{"compound": "SiC (silicon carbide)", "space_group": "F-43m, no. 216", "system": "Be dopant on the Si sublattice at the C-core Lomer dislocation (pure edge), Burgers vector 1/2⟨110⟩, line along ⟨110⟩, glide plane (001), core structure: 5/7 ring, one defect per 12.3 Å of line", "method": "HSE06 on r²SCAN geometries", "remark": "the same calculation in r2SCAN missed its lab check in Si; the crystal between the cell's cores is strongly sheared", "binding energy to the dislocation (positive if they attract, Fermi level 0.34 eV above the valence band) [eV]": 2.06, "binding energy to the dislocation (positive if they attract, Fermi level 2.18 eV above the valence band) [eV]": 0.93}